First-principles data

| formula | space group | case | method | remark | result |
|---|---|---|---|---|---|
| Si–N bond rupture upon H$_2$SO$_4$ attack on the silicon nitride model compound Si(NH$_2$)$_3$-NH$_2$ in aqueous media | - | 3 additional explicit water molecules, 1 M preassociated etchant, associative pathway | LC-ωPBE-D3(BJ)/SMD//B3LYP-D4 | this method missed its lab check | relative Gibbs energy of the pre-reactive complex (25 °C, separated reactants as zero) -54.7 kJ mol⁻¹; G(TS1) − G(separated reactants) for Si–O formation at 25 °C -39.4 kJ mol⁻¹; free energy ΔG of the reaction intermediate referenced to infinitely separated reactants (adduct, 25 °C) -111.1 kJ mol⁻¹; Gibbs energy of the Si–N cleavage transition state (TS2) at 25 °C measured from the reactants at infinite separation -62.8 kJ mol⁻¹; Gibbs free energy of the product complex relative to the separated reactants at 25 °C -150.1 kJ mol⁻¹ |
| pristine Mo(110) surface | - | reaction Mo(CO)6 → Mo(CO)5* + CO* (dissociative adsorption), surface cell area 1.12 nm² | r²SCAN+rVV10 | the saddle covers only a later part of the step | zero-point-energy correction to the energy barrier from the initial state of the path -0.01 eV; change in the transition-state energy on including ZPE, versus separated reactants -0.11 eV |
| clean TiN(100) surface | - | reaction Ru(EtCp)2 → C14H17Ru* + H* (by C-H scission, with the H going to the surface's N; Ru(EtCp)2 = bis(ethylcyclopentadienyl)ruthenium), 1.16 nm² surface unit cell, gas-phase pressure of 10 Pa | transition-state theory on optB88-vdW//r²SCAN+rVV10 | r2SCAN+rVV10 missed its lab check on sticking probabilities; crowded by its periodic images; its electronic state is in doubt; the product can fall back, so it assumes a further step that takes 1 s; with estimated vibrations | log₁₀ of the net reaction rate per surface site (s⁻¹) at 150 °C, side reactions ignored -10.4; log₁₀ of the net reaction rate per surface site (s⁻¹) at 250 °C, side reactions ignored -11.1; log₁₀ of the net reaction rate per surface site (s⁻¹) at 350 °C, side reactions ignored -11.6; log₁₀ of the net reaction rate per surface site (s⁻¹) at 450 °C, side reactions ignored -12.0 |
| InGaZnO$_4$ in the amorphous phase | - | O atom (neighbours Zn at 1.88 Å (which has 4 O), Zn at 1.98 Å (3 O), Zn at 2.04 Å (4 O), In at 2.49 Å (6 O); 2.61 Å from the defect) at an O vacancy holding one H (charge +1; as H on metal; the missing O was bonded to 1 In and 3 Zn; nearest metals Zn at 1.8 Å, Zn at 2.0 Å, In at 2.2 Å, Zn at 2.6 Å and Ga at 3.3 Å) | HSE06 ΔSCF on r²SCAN geometries | not checked against measurements; a learned potential made the glass; without the cell's charged background, about 0.2 eV higher per unit of positive charge | O 1s chemical shift in binding energy, referenced to the average of all O sites in the defect-free film -0.23 eV |
| a-Si$_3$N$_4$ with an areal density of 4.3 per nm² for NH$_2$ and 4.3 per nm² for NH | - | reaction N-H* + Ru(EtCp)2 → N-Ru(EtCp)* + EtCpH (Ru(EtCp)2 = bis(ethylcyclopentadienyl)ruthenium) at a full inhibitor layer of 1,2,4-triazole (bound by triazole + NH2* → C2H2N3* + NH3; 3.4 per nm²), less one molecule per cell,, 1.16 nm² surface unit cell, gas-phase pressure of 10 Pa | transition-state theory on r²SCAN+rVV10 | not checked against measurements; its edge-sharing tetrahedra may be unusually reactive; one patch of a glass that a learned potential made; the slab has a lower form; with estimated vibrations | log₁₀ of the net reaction rate per surface site (s⁻¹) at 150 °C, side reactions ignored -25.4; log₁₀ of the net reaction rate per surface site (s⁻¹) at 250 °C, side reactions ignored -20.8; log₁₀ of the net reaction rate per surface site (s⁻¹) at 350 °C, side reactions ignored -17.7 |
| wurtzite GaN with Ca on 12.5% of the cation sites and compensating vacancies on 4.17% of the N sites | - | 0 GPa, one Ga$_{42}$Ca$_6$N$_{46}$ quasirandom supercell, lowest of the unconstrained ferroelectric switching paths found, 48 formula units | PBEsol | not checked against measurements | polarisation switching barrier 69.4 meV per formula unit |
| bixbyite scandium sesquioxide | - | - | RPBE//rev-vdW-DF2 | not checked against measurements | Δ$_f$G at T = 200 °C, harmonic, referenced to Sc(s) + O$_2$(g) at p(O$_2$) = 1 bar -3.060 eV/atom; Δ$_f$G at T = 300 °C, harmonic, referenced to Sc(s) + O$_2$(g) at p(O$_2$) = 1 bar -3.001 eV/atom; Δ$_f$G at T = 400 °C, harmonic, referenced to Sc(s) + O$_2$(g) at p(O$_2$) = 1 bar -2.942 eV/atom |
| tungsten monocarbide | P-6m2 | Li$_\text{W}$ defect, rich conditions defined by equilibrium with the elemental solids or by vacancy formation energies falling to zero, other intermetallic or compound phases disregarded | PBEsol on r²SCAN geometries | not checked against measurements | Li impurity formation energy in the W-rich limit, referenced to bulk Li 4.43 eV; Li impurity formation energy in the C-rich limit, referenced to bulk Li 3.93 eV |
| amorphous In-Ga-Zn oxide (In:Ga:Zn = 3:1:2) | - | Zn atom (bonded to 4 O; to 5 O without the defect; 3.85 Å from the defect) at an O vacancy holding two H (charge 0; as two H on metals; the missing O was bonded to 2 In, 1 Ga and 1 Zn; nearest metals In at 2.1 Å, In at 2.1 Å, Ga at 2.3 Å, Zn at 2.8 Å and Ga at 3.3 Å) | HSE06 on r²SCAN geometries | such values missed their lab check; a learned potential made the glass; includes a lasting rearrangement of the glass | zinc-67 quadrupolar coupling C_Q -23.6 MHz |
| monoclinic hafnium(IV) oxide | - | Au$_\text{i}$ defect, spin state with total moment 1 μB for defect charge +2 and 0 μB for defect charge +1 | DD-r²SCAN | one charge is never the lowest (negative U); one vibration describes it poorly; such values missed their lab check | Huang-Rhys parameter for charge state +2, from the relaxed geometry of charge state +1 130; effective mode energy in charge state +2, one-dimensional +2/+1 configuration coordinate 12 meV; Huang-Rhys parameter for charge state +1, from the relaxed geometry of charge state +2 120; effective mode energy in charge state +1, one-dimensional +2/+1 configuration coordinate 12 meV; PL band width W(0 K) for electron capture by the +2 state 0.39 eV |
| clean copper (111) surface | - | (cyclopentadienyl)tris(dimethylamido)hafnium adsorbed on a full inhibitor layer of diethyl sulfide (bound by Et2S → C4H9S* + ½ H2; 2.7 per nm²), less one molecule per cell,, 1.48 nm² surface unit cell | rev-vdW-DF2//r²SCAN+rVV10 | not checked against measurements | molecular E$_{ads}$, negative for exothermic adsorption -0.80 eV |
| a-InGaZnO (In:Ga:Zn = 2:1:1) | - | In atom (bonded to 5 O; 3.74 Å from the defect) at an O vacancy (charge 0; the missing O was bonded to 2 Ga and 1 Zn; nearest metals Ga at 1.4 Å, Ga at 1.5 Å, Zn at 2.1 Å, Ga at 2.8 Å and Ga at 3.7 Å) | LAK on r²SCAN geometries | such values missed their lab check, which had only other elements; a learned potential made the glass | C_Q(¹¹⁵In) 113 MHz |
| the gas-phase addition VOCl3 + NH3 → V(NH2)(OH)Cl3 | - | - | PBE0-D3(BJ)//ωB97X-D3(BJ) | not checked against measurements | ΔH$_r$(T = 298 K) 86.2 kJ mol⁻¹ |
| hydroxylated hexagonal La2O3(0001), with 10.0 OH per nm² | - | band of the bend of OH bonded to two La (the higher in wavenumber of 2 such; one mode per cell), 1.2 nm² cell | PBEsol | such values missed their lab check in r2SCAN+rVV10; one of several forms of this termination | ν̃_harm 802 1/cm |
| a-InGaZnO (In:Ga:Zn = 5:1:3) | - | O atom (neighbours Zn at 2.02 Å (which has 4 O), Zn at 2.04 Å (4 O), In at 2.18 Å (5 O), In at 2.21 Å (6 O)), quenched, defect-free, sample ID 3, 1 eV broadening applied, energy calibrant: measured ZnO peak | LAK with a full core hole on r²SCAN geometries | such values missed their lab check; a learned potential made the glass | oxygen K-edge absorption peak energy (5th of 5 peaks) 547.1 eV |
| 4H-carborundum | - | Ti$_\text{i}$ defect, spin state with total moment 3 μB for defect charge +1 and 2 μB for defect charge 0 | r²SCAN + one-dimensional multiphonon theory with HSE06 coupling | the spin is unsure; from an extrapolated curve; such values missed their lab check badly, and real capture can be far faster | σ$_n$(T = 300 K) for direct multiphonon capture of an electron at a defect of charge +1 1.2e-14 cm² |
| B3 aluminium arsenide | - | As$_\text{Al}$ defect, most stable geometry for each charge state | DD-r²SCAN | not checked against measurements | transition level ε(+1/0) measured from the VBM 1.21 eV; pressure dependence of the (+1/0) level above E$_V$, d(E$_T$ − E$_V$)/dP 22 meV/GPa; pressure coefficient of E$_C$ − ε(+1/0) -40 meV/GPa |
| NF$_3$/Ge(100)-(2×1)-Cl (one Cl bonded to each dimer atom) | - | 0.78 intact molecules per nm² | r²SCAN+rVV10 | not checked against measurements; at best metastable, as a reacted form is lower in r2SCAN+rVV10 | electronic adsorption energy ΔE$_{ads}$, exothermic negative -0.17 eV |
| hafnon (hafnium(IV) silicate) | - | Bi$_\text{Hf}$ defect | HSE06 | a charge may not be stable; this method missed its lab check on levels | PL band width W(300 K) for electron capture by the 0 state 0.74 eV |
| amorphous In-Ga-Zn oxide (In:Ga:Zn = 10:1:1) | - | O atom (of a hydroxyl; neighbours In at 2.29 Å (which has 6 O), In at 2.34 Å (6 O), In at 2.43 Å (6 O); H at 0.974 Å; 0.97 Å from the defect) at interstitial H (charge +1; as a hydroxyl; nearest metals In at 2.6 Å, In at 2.7 Å, In at 2.7 Å, Ga at 2.9 Å and In at 3.0 Å) | HSE06 ΔSCF on r²SCAN geometries | a learned potential made the glass; without the cell's charged background, about 0.2 eV higher per unit of positive charge | O 1s chemical shift in binding energy, referenced to the average of all O sites in the defect-free film 1.65 eV |
| the reaction MeCpH* → (MeCp)* + H* on Ru(0001) | - | MeCpH: 1-methylcyclopentadiene | rev-vdW-DF2 | not checked against measurements | ΔE of reaction with adsorbates at infinite separation -0.69 eV |
| gas-phase reaction CuCl → Cu + Cl | - | - | ωB97M(2)//PBE0-D3(BJ) | - | ΔH$_r$(T = 298 K) 366.8 kJ mol⁻¹ |
| ferroelectric Pca2_1 ZrO$_2$(001) film sandwiched between W(110) electrodes under short-circuit conditions | - | 8 cation planes thick, bcc W strained to fit the film, abrupt single-domain model, polarization counted from cubic fluorite, planes counted from the interface that the polarization points away from | r²SCAN+rVV10 | not checked against measurements | local density of states at the Fermi energy in cation plane 7 0.0079 per eV per cation; local density of states at the Fermi energy in cation plane 8 0.19 per eV per cation |
| F in place of one Ta atom 0.6 Å below the N-terminated ε-TaN(10-11) surface | - | F relaxes off the site | RPBE on rescaled rev-vdW-DF2 geometries | the same calculation in rev-vdW-DF2 missed its lab check on pure metals; metastable, as the impurity lies over 1 eV lower away from the site | incorporation energy of F in place of Ta (F supplied by gaseous HF minus ½ H$_2$, displaced atom going to crystalline Ta) 0.11 eV |
| elemental silicon-I | - | nearest-neighbor H$_\text{i}$–C$_\text{i}$ pair, charge +1, Cs symmetry, local vibrational mode: the 2nd highest of 7, a bend or wag of H across its bond to C | HSE06 at r²SCAN's lattice | - | harmonic wavenumber for a supercell of 64 lattice sites with single-k-point sampling 1083 1/cm |
| gaseous [InF3]2 | - | name: indium trifluoride dimer | ωB97X-D3(BJ) | - | Hirshfeld charge per In atom 0.90 e; min. signed Hirshfeld charge on one F atom -0.32 e; maximum Hirshfeld partial charge among the F atoms -0.25 e |
| CH$_3$CNHCH$_2$ adsorbed on Ni-terminated δ-Ni$_2$Si(100) (axes b < a < c) | - | - | rev-vdW-DF2 | - | d$_{min}$(C–Ni), adsorbate C to surface Ni 1.88 Å; r$_{max}$(C–N), adsorbate-internal bonds 1.46 Å; internal C-C bond length of the adsorbate 1.50 Å |
| the aqueous conversion of [Ti(C8H5O4)(OH)3(H2O)2] (distorted octahedral, singlet, ligand bound by 1 carboxyl O, protonated at carboxyl O) to [Ti(C8H5O4)(OH)3(H2O)] (octahedral, singlet, ligand bound by 2 carboxyl O, protonated at carboxyl O) | - | balanced by liquid water; ligand, in any protonation state: phthalate | PBE0-D3(BJ)/SMD//B3LYP-D4 with no outer waters | not checked against measurements | standard free energy change ΔG° at 25 °C -7.0 kJ mol⁻¹ |
| clean tungsten (110) surface | - | reaction Hf(NMe2)4 → C8H23HfN4* + H* (by C-H scission; Hf(NMe2)4 = tetrakis(dimethylamido)hafnium) at a full inhibitor layer of hexanethiol (bound by HexSH → C6H13S* + ½ H2; 6.1 per nm²), less one molecule per cell,, 1.48 nm² surface unit cell, gas-phase pressure of 10 Pa | transition-state theory on rev-vdW-DF2//r²SCAN+rVV10 | not checked against measurements; from a constrained structure, not a true saddle; the final products' energy is unknown; the inhibitors move aside, over an unknown barrier; the reference layer relaxed to a lower form; with estimated vibrations | log₁₀ of the net reaction rate per surface site (s⁻¹) at 150 °C, side reactions ignored -72.3; log₁₀ of the net reaction rate per surface site (s⁻¹) at 250 °C, side reactions ignored -59.8; log₁₀ of the net reaction rate per surface site (s⁻¹) at 350 °C, side reactions ignored -51.3 |
| the gas-phase reaction RhCl3 + NH3 → RhCl2(NH2) + HCl | - | - | PBE0-D3(BJ) | not checked against measurements; a ground state's spin is unsure | 298 K reaction enthalpy 1.6 kJ mol⁻¹; reaction entropy at 298 K and 1 bar -7 J/(mol K) |
| lone cesium adatom on suspended monolayer graphene with a subnanometre one-ring pore (six C atoms removed) whose 6 edge atoms are each capped by one fluorine atom | - | at its landing site | r²SCAN+rVV10 | - | Bader charge on the Cs atom 0.94 e; minimum Cs–F separation 2.95 Å; minimum Cs–C separation 3.37 Å |
| Ni single atom + 2 V_S (adjacent, both top layer) in free-standing 1H-WS$_2$ monolayer | - | binding site reached from above, in-plane periodic sheet, 79 atoms per cell excluding the adatom | HSE06+rVV10 on r²SCAN+rVV10 geometries | - | E$_{HOMO}$ vs. vacuum level on the side with the atom -6.04 eV; ε$_{LUMO}$ relative to E$_{vac}$ on the atom's side -4.31 eV |